| compound | symmetry | functional | result |
|---|---|---|---|
| As2CoLaNi | P4/nmm, tetragonal | DFT (r2SCAN) | shortest Co–As distance 2.35 Å; shortest Ni–As distance 2.46 Å; shortest La–Ni distance 3.16 Å |
| Br6PdRb3 | P2_1/c, monoclinic | r2SCAN+rVV10 | shortest Pd–Br distance 2.49 Å; shortest Rb–Br distance 3.24 Å |
| Cd2Ho | P6/mmm, hexagonal | DFT (r2SCAN) | shortest Cd–Cd distance 2.82 Å; shortest Ho–Cd distance 3.31 Å |
| Ca6FIn2N | Fm-3m, cubic | DFT (r2SCAN) | shortest Ca–N distance 2.37 Å; shortest Ca–F distance 2.57 Å; shortest Ca–In distance 3.50 Å |
| potassium orthonitrate | Pnma, orthorhombic | DFT (r2SCAN) | shortest N–O distance 1.39 Å; shortest K–O distance 2.54 Å |
| LaSc4Zn5 | P4/mmm | DFT (r2SCAN) | shortest Sc–Zn distance 2.85 Å; shortest La–Zn distance 3.26 Å |
| Br6Ra2V | P2_1/c, monoclinic | r2SCAN+U+rVV10 | shortest V–Br distance 2.64 Å; shortest Ra–Br distance 3.33 Å |
| AuRh2Sn2 | P4/mbm, tetragonal | DFT (r2SCAN) | shortest Rh–Sn distance 2.65 Å; shortest Rh–Au distance 2.88 Å |
| AgIn2Sr2 | C2/m, monoclinic | DFT (r2SCAN) | shortest Ag–In distance 2.84 Å; shortest Sr–In distance 3.40 Å; shortest Sr–Ag distance 3.42 Å |
| CuF8H2Sr | P-1, triclinic | DFT (r2SCAN) | shortest H–F distance 0.98 Å; shortest Cu–F distance 1.76 Å; shortest Sr–F distance 2.54 Å |
| YCo3B2 | P6/mmm | DFT (r2SCAN) | shortest Co–B distance 2.07 Å; shortest Y–B distance 2.91 Å |
| Au2Pd2Ti | C2/m, monoclinic | DFT (r2SCAN) | shortest Ti–Pd distance 2.74 Å; shortest Pd–Au distance 2.79 Å |
| C13H13N4O7P | P-1, triclinic | r2SCAN+rVV10 | shortest H–N distance 1.03 Å; shortest C–H distance 1.08 Å; shortest C–C distance 1.22 Å; shortest O–N distance 1.23 Å; shortest C–N distance 1.30 Å; shortest C–O distance 1.45 Å |
| CaGa2IrNi | I-4m2, tetragonal | DFT (r2SCAN) | shortest Ir–Ga distance 2.42 Å; shortest Ni–Ga distance 2.42 Å; shortest Ca–Ga distance 3.15 Å |
| Au3K3Sb2 | R-3m, rhombohedral | r2SCAN+rVV10 | shortest Au–Sb distance 2.68 Å; shortest K–K distance 3.43 Å; shortest K–Sb distance 3.46 Å |
| CsF3Na | C2/m, monoclinic | DFT (r2SCAN) | shortest F–F distance 1.72 Å; shortest Na–F distance 2.21 Å; shortest Cs–F distance 2.94 Å |
| ClF3Sb | Pm, monoclinic | r2SCAN+rVV10 | shortest Sb–F distance 1.86 Å; shortest Sb–Cl distance 2.28 Å |
| C10H13N3O6 | P1, triclinic | r2SCAN+rVV10 | shortest H–N distance 1.02 Å; shortest C–H distance 1.07 Å; shortest H–O distance 1.08 Å; shortest C–O distance 1.23 Å; shortest C–C distance 1.34 Å |
| B4LaO12Tl3 | R32, rhombohedral | DFT (r2SCAN) | shortest B–O distance 1.37 Å; shortest Tl–O distance 2.21 Å; shortest La–O distance 2.47 Å |
| K2PtPu3O12 | P1 | DFT (r2SCAN) | shortest Pu–O distance 1.88 Å; shortest Pt–O distance 1.98 Å; shortest K–O distance 2.68 Å |
| Cl6Cu2GeRb2 | C2/m, monoclinic | r2SCAN+rVV10 | shortest Cu–Cl distance 2.22 Å; shortest Ge–Cl distance 2.65 Å; shortest Rb–Cl distance 3.29 Å |
| F4HgSr | P4/mmm, tetragonal | DFT (r2SCAN) | shortest Hg–F distance 2.43 Å; shortest Sr–F distance 2.48 Å |
| gadolinium scandate | R-3c, rhombohedral | DFT (r2SCAN) | shortest Sc–O distance 2.08 Å; shortest Gd–O distance 2.23 Å |
| CuGa4Pd3 | R3, rhombohedral | DFT (r2SCAN) | shortest Pd–Ga distance 2.52 Å; shortest Cu–Ga distance 2.53 Å |
| C20H22Cl2N2O6PdS2 | P-1 | r2SCAN+rVV10 | shortest Pd–Cl distance 2.32 Å |
| AgAu3Pd2 | Fddd, orthorhombic | DFT (r2SCAN) | shortest Pd–Au distance 2.83 Å; shortest Ag–Au distance 2.85 Å |
| anti-Ruddlesden-Popper Ca4Sb2O | I4/mmm | r2SCAN+rVV10 | shortest Ca–O distance 2.33 Å; shortest Ca–Sb distance 3.17 Å |
| AgLa3Pd3 | C2/m, monoclinic | DFT (r2SCAN) | shortest Pd–Ag distance 2.71 Å; shortest Pd–Pd distance 2.73 Å; shortest La–Pd distance 2.98 Å |
| ordered AgTe0.5Se0.25S1.25 | Amm2, orthorhombic | r2SCAN+rVV10 | shortest Te–S distance 2.38 Å; shortest Ag–S distance 2.51 Å; shortest Ag–Se distance 2.53 Å |
| FeNiGe4 | I4/mcm | DFT (r2SCAN) | shortest Fe–Ge distance 2.52 Å; shortest Ni–Ge distance 2.56 Å |
| Ag8AlZn2 | C2/m, monoclinic | DFT (r2SCAN) | shortest Ag–Zn distance 2.73 Å; shortest Ag–Al distance 2.76 Å |
| Ca2RhH5 | I4mm | DFT (r2SCAN) | shortest Rh–H distance 1.66 Å; shortest Ca–H distance 2.52 Å |